First-principles data

Calculations on FeO2 (Fd-3m) with DFT-PBEsol yield an electronic density of states near the Fermi level (within about 0.4 eV) of 0.717 states/eV per atom, a spin polarization near the Fermi level of -99.37 % and a max. atomic spin moment ms of 1.810 Bohr magnetons.
With DFT-r2SCAN, we obtain for VIrS4 (P21/c) (external pressure of 5 GPa) an electronic density of states near the Fermi level (within about 0.4 eV) of 0.318 states/eV per atom, a spin polarization near the Fermi level of -25.36 % and a max. atomic spin moment ms of 1.921 Bohr magnetons.
With revTPSS, we obtain for MoRu2IrO8 (Cmm2) an electronic density of states near the Fermi level (within about 0.4 eV) of 0.443 states/eV per atom.
With DFT-PBEsol, we obtain for Hf2TaCN2 (Pm) an electronic density of states near the Fermi level (within about 0.4 eV) of 0.277 states/eV per atom.
Calculations on V4Ni4GeSi3 (Pm) with WC yield an electronic density of states near the Fermi level (within about 0.4 eV) of 0.816 states/eV per atom.
With DFT-r2SCAN, we obtain for V2AlO4 (Imma) an electronic density of states near the Fermi level (within about 0.4 eV) of 0.246 states/eV per atom, a spin polarization near the Fermi level of 99.90 % and a max. atomic spin moment ms of 2.316 Bohr magnetons.
With DFT-PBEsol, we obtain for MgFeO2 (Pmmm) (-0.5% biaxial strain parallel to (001)) (remark: doubtful) an electronic density of states near the Fermi level (within about 0.4 eV) of 0.695 states/eV per atom.
With rev-vdW-DF2, we obtain for V2Al5 (P4/mbm) (+1% biaxial strain in the (001) plane, other dimensions held) an electronic density of states near the Fermi level (within about 0.4 eV) of 0.601 states/eV per atom.
Calculations on ZrSnSe4 (Imma) with DFT-PBEsol yield an electronic density of states near the Fermi level (within about 0.4 eV) of 0.292 states/eV per atom.
Calculations on Ti3AlC2 MAX phase (+1.5% biaxial (0001) strain at constant perpendicular cell length) with DFT-PBEsol yield an electronic density of states near the Fermi level (within about 0.4 eV) of 0.328 states/eV per atom, a ΔE vs. the undeformed cell of 7.521 meV/atom and a direction-averaged in-plane stress σip (positive for tension) of 6.349 GPa.
With DFT-PBE, we obtain for TiNbO4 (Pca21) (-3.6% biaxial strain parallel to (100)) an electronic density of states near the Fermi level (within about 0.4 eV) of 0.503 states/eV per atom, a spin polarization near the Fermi level of 35.74 %, a max. atomic spin moment ms of 0.377 Bohr magnetons, a ΔE vs. the undeformed cell of 21.90 meV/atom and a direction-averaged in-plane stress σip (positive for tension) of -8.112 GPa.
With DFT-PBEsol, we obtain for WGeSi (Pm) (+2% biaxial strain parallel to (001)) an electronic density of states near the Fermi level (within about 0.4 eV) of 0.230 states/eV per atom.
Calculations on TiVSi (R3m) (external pressure of 12 GPa) with DFT-PBEsol yield an electronic density of states near the Fermi level (within about 0.4 eV) of 0.884 states/eV per atom.
Calculations on ReSSe (P3m1) with DFT (LDA) yield an electronic density of states near the Fermi level (within about 0.4 eV) of 0.718 states/eV per atom.
With rVV10, we obtain for ordered ReS0.5Se0.75Te0.75 (P3m1) an electronic density of states near the Fermi level (within about 0.4 eV) of 0.854 states/eV per atom.
Calculations on WMo7N8 (P3m1) with revPBE yield an electronic density of states near the Fermi level (within about 0.4 eV) of 0.405 states/eV per atom.
With DFT-PBE, we obtain for ordered PbSi0.5Ge1.5 (P3m1) (in the Sn2SiGe3 lattice) an electronic density of states near the Fermi level (within about 0.4 eV) of 0.311 states/eV per atom.
With DFT-PBE, we obtain for ordered Hf0.875Zr0.125C (C2/m) (external pressure of 5 GPa) an electronic density of states near the Fermi level (within about 0.4 eV) of 0.141 states/eV per atom.
Calculations on Ta2MoCo9 (R-3m) (+1.6% [0001] uniaxial strain) with DFT-PBE yield an electronic density of states near the Fermi level (within about 0.4 eV) of 0.973 states/eV per atom.
With AM05, we obtain for PtNi6 (C2/m) (FM) an electronic density of states near the Fermi level (within about 0.4 eV) of 1.563 states/eV per atom, a spin polarization near the Fermi level of -57.93 % and a max. atomic spin moment ms of 0.650 Bohr magnetons.
With rVV10, we obtain for Zr3Si4C3Ge4 (R3m) an electronic density of states near the Fermi level (within about 0.4 eV) of 0.464 states/eV per atom.
Calculations on CuMgSe2 (P-6m2) with PBE+D3(BJ) yield an electronic density of states near the Fermi level (within about 0.4 eV) of 0.455 states/eV per atom.
With DFT-r2SCAN, we obtain for ReB2 (P63/mmc) (external pressure of 8 GPa) an electronic density of states near the Fermi level (within about 0.4 eV) of 0.334 states/eV per atom.
Calculations on NiHgF3 (Pm-3m) (antiferromagnetic order between adjacent (110) planes) with DFT-PBEsol (remark: doubtful) yield an electronic density of states near the Fermi level (within about 0.4 eV) of 0.459 states/eV per atom.
Calculations on delta-MoN (P63mc) (-1% biaxial strain in the (0001) plane) with DFT-PBEsol yield an electronic density of states near the Fermi level (within about 0.4 eV) of 0.413 states/eV per atom, a ΔE vs. the undeformed cell of 4.630 meV/atom and a direction-averaged in-plane stress σip (positive for tension) of -6.653 GPa.
With vdW-DF2, we obtain for CoNi3Si8 (Pmmm) an electronic density of states near the Fermi level (within about 0.4 eV) of 0.213 states/eV per atom.
Calculations on ordered FeSe0.5Te0.5 (C222) with DFT-PBEsol yield an electronic density of states near the Fermi level (within about 0.4 eV) of 1.290 states/eV per atom and a max. atomic spin moment ms of 2.429 Bohr magnetons.
With DFT (LDA), we obtain for ordered W0.5Mo0.5SeTe (P21/m) (+0.75% [100] uniaxial strain) an electronic density of states near the Fermi level (within about 0.4 eV) of 0.341 states/eV per atom.
Calculations on B8NAs4Sb3 (P3m1) with DFT (LDA) yield an electronic density of states near the Fermi level (within about 0.4 eV) of 0.070 states/eV per atom.
Calculations on AgSn2SbBr8 (P4mm) with rev-vdW-DF2 (remark: doubtful) yield an electronic density of states near the Fermi level (within about 0.4 eV) of 0.182 states/eV per atom.
Calculations on Ti4Ta3VC8 (C2/m) with r2SCAN+rVV10 (remark: doubtful: the average over energy may be far from the value at the Fermi level itself, and can even change the other way) yield an electronic density of states near the Fermi level (within about 0.4 eV) of 0.328 states/eV per atom.
With DFT-PBE, we obtain for AuAlTe2 (I4/mcm) (in the AuGaTe2 lattice) an electronic density of states near the Fermi level (within about 0.4 eV) of 0.481 states/eV per atom.